Calculations on the surface reaction CH3CH(CH3)NC(CH3)NC(CH2)CH2* + O* ⟶ CH3CH(CH2)NC(CH3)NC(CH2)CH2* + OH* on the Cu(111) slab with RPBE//rev-vdW-DF2 (remark: not checked against measurements) yield a surface reaction energy ΔE, each adsorbate in its own cell of 0.30 eV.

Calculations on the reaction BuCHCH2 → C6H12(CH3)* (in which the surface's Si-C bond parts, with what it took from the surface in brackets; BuCHCH2 = 1-hexene) on model SiOCH: methylated a-SiO2, 2.8 Si-CH3 nm⁻², 1.4 OH nm⁻² (1.45 nm² surface unit cell, gas-phase pressure of 10 Pa) with transition-state theory on HSE06-D3(BJ)//r²SCAN+rVV10 (remark: r2SCAN+rVV10 missed its lab check on sticking probabilities; one patch of a glass that a learned potential made; the slab may have a lower form; with estimated vibrations) yield a log10(r_net / s⁻¹) per site at 150 °C, competing reactions neglected of -37.0, a log10(r_net / s⁻¹) per site at 250 °C, competing reactions neglected of -30.2, a log10(r_net / s⁻¹) per site at 350 °C, competing reactions neglected of -25.5 and a log10(r_net / s⁻¹) per site at 450 °C, competing reactions neglected of -22.2.

Calculations on a slab model of the antipolar orthorhombic Pbca ZrO2 (100) surface (free-standing, 6 cation layers) (1 oxygen per 27 Å² of each face exchanged for 2 chlorine apiece, indices for lattice parameters 10.1, 5.3 and 5.1 Å) with r²SCAN+rVV10 (remark: not checked against measurements) yield a cation-plane spacing d(1–2), numbered from the outermost plane, mean of top and bottom of 2.341 Å, a cation-plane spacing d(2–3), numbered from the outermost plane, mean of top and bottom of 2.713 Å and a cation-plane spacing d(3–4), numbered from the outermost plane, mean of top and bottom of 2.328 Å.

Calculations on a Ga atom (with a share of the trapped electrons; neighbours O at 1.84, 1.88 and 1.97 Å; nearest metal Zn at 2.52 Å; 1.47 Å from the defect) at an O vacancy (charge 0; the missing O was bonded to 1 Ga and 2 Zn; nearest metals Ga at 1.5 Å, Zn at 1.7 Å, Zn at 1.9 Å, Ga at 2.7 Å and Ga at 2.7 Å) in amorphous InGaZnO4 (cooled at 270 K/ps) with LAK on r²SCAN geometries (remark: such values missed their lab check; a learned potential made the glass; includes a lasting rearrangement of the glass; the sign means little, as η is near 1) yield a nuclear quadrupole coupling constant C_Q of ⁷¹Ga of -16.7 MHz and an asymmetry parameter η of the electric field gradient tensor of 0.84.

Calculations on a (001)-oriented ferroelectric BaTiO3 film (P4mm) sandwiched between short-circuited ruthenium-terminated RuAl(001) electrodes (17 cation planes with BaO outermost, RuAl (structure type CsCl) strained to the film's in-plane cell, sharp-interface monodomain model) with LDA on r²SCAN+rVV10 geometries (remark: the same calculation in r2SCAN+rVV10 missed its lab check; the electrode is strained by up to 5.9%; carriers spilled into the film in r2SCAN+rVV10, so barriers and fields reflect a pinned band edge, not the interface; includes any change in the interface's bonding) yield a change in electron Schottky barrier height on polarization reversal (P away from minus toward the electrode) of 0.17 eV.

Calculations on the reaction MoO2Cl2 → MoO2Cl* + Cl* (dissociative adsorption) on bare hexagonal La2O3(0001) (1.20 nm² supercell) with r²SCAN+rVV10 yield a length of the newly formed Mo-O bond in the product of 2.22 Å and a length of the newly formed Cl-La bond in the product of 3.01 Å.

With r²SCAN, we obtain for a tantalum substitutional on hafnium in ferroelectric orthorhombic HfO2 (total magnetic moment 0 μB for q = +1 and 1 μB for q = 0) (remark: such barriers missed their lab check, and real ones can be far lower) an E_b (Marcus), electron capture, q = +1 of 0.01 eV.

Calculations on the gas-phase reaction ScCl2(NMe2) → ScCl2 + NMe2 with CCSD(T)//PBE0-D3(BJ) (remark: not checked against measurements) yield a bond dissociation energy at 298 K (as an enthalpy) of 388.8 kJ mol⁻¹.

With RPBE//rev-vdW-DF2, we obtain for Co/Si-terminated CoSi2(110) with adsorbed H2O (remark: the same calculation in rev-vdW-DF2 missed its lab check on binding energies) a ΔG of adsorption at 200 °C and a pressure of 10 Pa, harmonic adsorbate model of 0.86 eV, a ΔG of adsorption at 300 °C and a pressure of 10 Pa, harmonic adsorbate model of 1.07 eV and a ΔG of adsorption at 400 °C and a pressure of 10 Pa, harmonic adsorbate model of 1.27 eV.

With r²SCAN+rVV10, we obtain for Sn-doped polar orthorhombic (Pca2_1) ZrO2 with Sn on 3.12% of the cation sites and uncompensated vacancies on 1.56% of the O sites (unstressed, disorder represented by a single Zr31SnO63 quasirandom cell) (remark: not checked against measurements) a computed band gap (counting any defect levels) of 2.91 eV.

Calculations on the reaction cyclo[CCHCHCHCHCH]* + O* → cyclo[CCCHCHCHCH]* + OH* on Ru(10-11) with optB88-vdW//rev-vdW-DF2 (remark: the same calculation in rev-vdW-DF2 missed its lab check) yield a transition-state energy relative to the separately adsorbed reactants of 1.58 eV.

With r²SCAN-D4//ωB97X-D3(BJ), we obtain for the MoH(CO)2⁻ + CO⁺ ion-pair channel of gas-phase MoH(CO)3 under electron impact (remark: not checked against measurements; a ground state's spin is unsure) an E_th (thermochemical, 0 K) of 13.94 eV.

Calculations on a surface Ni atom (bonded to 4 Si, and to Cl of the adsorbate; 0.2 Å above the adsorbate-free surface's top heavy atom; one of 2 alike) beside intact adsorbed SiCl4 on bare NiSi(010), in the setting Pnma, whose b is the shortest axis (coverage 0.89 per nm²) with r²SCAN ΔSCF on r²SCAN+rVV10 geometries (remark: its lab check passed, but had no case like this; the thin slab distorts; the surface is metastable, as it has a lower form; its calibration, in a metal, may not carry over; at best metastable, as a reacted form is lower) yield a Ni 2p3/2 binding energy (referenced to the Fermi level, calibrated to one measured line) of 852.86 eV.

Calculations on Gd- and Nb-codoped o-HfO2 (Pca2₁), Gd at 3.12% and Nb at 3.12% of the cation sublattice (zero stress, single Hf30GdNbO64 SQS cell, homogeneous polarization switching with polar and spacer layers interchanged) with r²SCAN+rVV10 yield a mean distance moved by the anions relative to the cations of 0.574 Å and an average effective charge carried by an anion during switching of -1.95 e.

Calculations on benzene adsorbed on Si(100)-(2×1), with one H on each dimer atom (intact molecule, surface coverage 0.85 nm^-2) with RPBE-D3//r²SCAN+rVV10 (remark: not checked against measurements) yield an adsorption energy, negative when adsorption is favourable of -0.29 eV.

Calculations on the reaction C6H5S* + H* → PhSH at a full inhibitor layer of benzenethiol (bound by PhSH + NH2* → C6H5S* + NH3; 3.4 per nm²) on amorphous Si3N4 with 4.3 NH2 and 4.3 NH per nm² (1.16 nm² cell) with HSE06-D3(BJ)//r²SCAN+rVV10 (remark: r2SCAN+rVV10 missed its lab check on layers' densities and losses; from a constrained structure, not a true saddle; its edge-sharing tetrahedra may be unusually reactive; one patch of a glass that a learned potential made; the slab has a lower form) yield an activation energy of 3.06 eV.

With r²SCAN, we obtain for oxygen-vacancy–fluorine complex near the interface of an amorphous Al2O3 film on amorphous InGaZnO4 (within non-crystalline InGaZnO4, 0.2 Å from interface no. 1) (remark: one site in one model; not checked against measurements) a binding energy E_b referenced to an isolated F atom, positive for a bound state, with the defect charge unchanged at +1 of 6.11 eV.

With PBEsol on r²SCAN geometries, we obtain for an extra Ir atom in amorphous TaN (relaxed from the largest voids, mean over sites) (remark: the same calculation in r2SCAN missed its lab check; a learned potential made the glass; other atoms move most in some hops; the glass settled further at some sites; single hops understate the barrier to diffusion) a lowest hopping barrier (single jump) of 1.80 eV and a formation energy of the saddle-point configuration of the lowest-barrier hop, with μ_Ir = E(bulk Ir) of 2.31 eV.

With HSE06 on r²SCAN geometries, we obtain for an In atom (bonded to 6 O at 2.10 to 2.30 Å) in a-InGaZnO (In:Ga:Zn = 1:3:2) (melt-quench model no. 5, without defects) (remark: such values missed their lab check, which had only other elements; a learned potential made the glass) a quadrupole coupling constant C_Q of ¹¹⁵In of -155 MHz.

Calculations on the gas-phase reaction AlMe2(OSiH3) → AlMe2 + OSiH3 with a collision-limit estimate on PBE0-D3(BJ) (remark: not checked against measurements) yield an upper bound on log10(k∞/s⁻¹) at 200 °C of -42.9, an upper bound on log10(k∞/s⁻¹) at 300 °C of -32.4 and an upper bound on log10(k∞/s⁻¹) at 400 °C of -25.0.

Calculations on a carbon substitutional on nitrogen in wurtzite AlN (charge +1, spin 1, about C1 symmetry, nucleus: N with 4 Al at 1.87 to 1.90 Å, 3.05 Å from the atom with the most spin) with HSE06 yield an isotropic ¹⁴N hfcc of 2.08 MHz, a ¹⁴N dipolar HFCC A_dip (A∥ = A_iso + 2A_dip) of 1.72 MHz, a ¹⁴N quadrupole coupling constant e²qQ/h of 0.36 MHz, a η_Q of 0.58, a net unpaired spin inside the atomic Voronoi polyhedron of 0.058 electrons and a s-orbital spin population in the atom's PAW sphere of 0.002 electrons.

Calculations on an O atom (bonded to 3 In; 2.42 Å from the defect) at interstitial H (charge +1; as a hydroxyl; nearest metals In at 2.5 Å, In at 2.6 Å, In at 2.7 Å, In at 2.8 Å and In at 3.0 Å) in In2O3 with an amorphous structure with HSE06 on r²SCAN geometries (remark: such values missed their lab check; a learned potential made the glass) yield a ¹⁷O quadrupole coupling C_Q (eQV_zz/h) of 5.47 MHz.

With transition-state theory on rev-vdW-DF2 on r²SCAN+rVV10 geometries, we obtain for one He atom in amorphous-phase HfSiO4 (remark: not checked against measurements; a learned potential made the glass; uncertain by an order of magnitude or more; a real film may be far more permeable) a dilute-gas permeability at 25 °C (log10 of the value in mol/(m s Pa), median of 5 cells) of -22.6, a dilute-gas permeability at 200 °C (log10 of the value in mol/(m s Pa), median of 5 cells) of -19.2, a dilute-gas permeability at 400 °C (log10 of the value in mol/(m s Pa), median of 5 cells) of -17.4 and a dilute-gas permeability at 900 °C (log10 of the value in mol/(m s Pa), median of 5 cells) of -15.6.

With r²SCAN, we obtain for a Ga atom (bonded to 4 O; 3.85 Å from the defect) at interstitial H (charge +1; as a hydroxyl; nearest metals In at 2.6 Å, Ga at 2.6 Å, In at 2.8 Å, In at 3.1 Å and In at 3.1 Å) in a-InGaZnO (In:Ga:Zn = 3:2:1) (remark: not checked against measurements; a learned potential made the glass; includes a lasting rearrangement of the glass; without the cell's charged background, about 0.2 eV higher per unit of positive charge; with the core hole its sign may differ) a Ga 1s XPS binding energy shift (initial-state approximation) referenced to the mean of all Ga sites in the defect-free film of -0.06 eV and a defect-induced initial-state shift in the Ga 1s binding energy of the same atom of -0.10 eV.